Computed values

Calculations on a suspended 6-cation-layer-thick TiO2 membrane cut parallel to the (101) plane of anatase (I41/amd) (2×1 cell, bare, 2 Nd_Ti + 1 V_O per 39 Å² cell, dopants in the second cation layer) with LDA on r²SCAN+rVV10 geometries (remark: the same calculation in r2SCAN+rVV10 missed its lab check; includes a move of the O vacancy to the surface) yield a Nd segregation energy relative to the central layer of the film, negative for favorable segregation of -0.229 eV per Nd.